crystal, symmetry, lab value, theory, result
CaYAsSe, R3m, -, r2SCAN and r2SCAN+rVV10, ordinary refractive index 2.944; n_c 2.738
indium aluminum arsenide In2AlAs3, I-4m2, -, r2SCAN, ordinary refractive index 3.256; n_c 3.236
Sr2B2S5, P1, -, r2SCAN and r2SCAN+rVV10, refractive index for light polarized at θ = 59° from z and φ = −25° from x 1.799; refractive index for light polarized at θ = 88° from z and φ = 66° from x 2.020; refractive index for light polarized at θ = 31° from z and φ = 160° from x 2.123
barium tin oxide BaSn2O3, C2, -, r2SCAN, refractive index for light polarized at θ = 67° from z and φ = 180° from x 2.215; refractive index for light polarized along the b axis 2.227; refractive index for light polarized at θ = 23° from z and φ = 0° from x 2.254
ordered Mg0.5Cd0.5Te0.5Se0.5, Cc, -, r2SCAN, refractive index for light polarized at θ = 70° from z and φ = 180° from x 2.373; refractive index for light polarized along the b axis 2.376; refractive index for light polarized at θ = 20° from z and φ = 0° from x 2.382
LiTlHPO3, C2, -, r2SCAN and r2SCAN+rVV10, refractive index for light polarized along the b axis 1.810; refractive index for light polarized at θ = 64° from z and φ = 0° from x 1.829; refractive index for light polarized at θ = 26° from z and φ = 180° from x 1.858
CsIO3, Pmn2_1, -, r2SCAN, n (E ∥ a) 1.823; refractive index for light polarized along the b axis 1.789; n_c 1.746
BaMo2O5(SeO3)2, Cmc2_1, -, r2SCAN, n (E ∥ a) 2.042; refractive index for light polarized along the b axis 1.847; n_c 1.897
C8H6CdClN3O3S, P2_1, -, r2SCAN and r2SCAN+rVV10, refractive index for light polarized along the b axis 1.639; refractive index for light polarized at θ = 49° from z and φ = 180° from x 1.645; refractive index for light polarized at θ = 41° from z and φ = 0° from x 1.849
hexagonal LiIO3, -, "refractive index = 1.8385 (at 2249.3 nm, in the basal plane, 298 K), refractive index = 1.705 (at 2249.3 nm, along c, 298 K)", r2SCAN, ordinary refractive index 1.897; n_c 1.766
calcium tantalum tungsten nitride Ca2TaWN5, Cmc2_1, -, r2SCAN, n (E ∥ a) 2.864; refractive index for light polarized along the b axis 2.700; n_c 2.317
tin sulfide SnS, Cmc2_1, "SnS (orthorhombic): refractive index = 3.6 (single crystal, infrared, extrapolated to zero wavelength, excluding lattice and free-carrier parts, infrared reflection)", r2SCAN, n (E ∥ a) 3.406; refractive index for light polarized along the b axis 3.403; n_c 3.565
Ca3La3(BO3)5, P6_3mc, -, r2SCAN, ordinary refractive index 1.856; n_c 1.834
stillwellite-type BaBAsO5, -, -, r2SCAN, ordinary refractive index 1.705; n_c 1.736
Ag2Ga2Se3S, C2, -, r2SCAN, refractive index for light polarized at θ = 87° from z and φ = 0° from x 2.672; refractive index for light polarized at θ = 3° from z and φ = 180° from x 2.715; refractive index for light polarized along the b axis 2.726
Zn2PN3, Cmc2_1, -, r2SCAN, n (E ∥ a) 2.238; refractive index for light polarized along the b axis 2.236; n_c 2.250
BaSrCa2Sb2O, I4mm, -, r2SCAN, ordinary refractive index 2.829; n_c 2.649
P-Cu2WS4, -, -, r2SCAN and r2SCAN+rVV10, ordinary refractive index 2.556; n_c 2.085
NH4NaPO3F·H2O, Pc, -, r2SCAN and r2SCAN+rVV10, refractive index for light polarized at θ = 86° from z and φ = 0° from x 1.469; refractive index for light polarized along the b axis 1.471; refractive index for light polarized at θ = 4° from z and φ = 180° from x 1.497
magnesium indium aluminum oxide MgInAlO4, P4_122, -, r2SCAN, ordinary refractive index 1.877; n_c 1.875
Mg2CdTeSe2, Cmc2_1, -, r2SCAN and r2SCAN+rVV10, n (E ∥ a) 2.266; refractive index for light polarized along the b axis 2.260; n_c 2.288
hafnium tin oxide HfSnO4, I-4m2, -, r2SCAN, ordinary refractive index 1.948; n_c 1.962
wurtzite CdSe, P6_3mc, "refractive index = 2.452 (hexagonal, single crystal, at 3390 nm, in the basal plane), refractive index = 2.452 (hexagonal, 6mm, single crystal, at 10000 nm, along c)", r2SCAN and r2SCAN+rVV10, ordinary refractive index 2.517; n_c 2.536
Al2SiSe, I-42d, -, r2SCAN, ordinary refractive index 2.971; n_c 3.028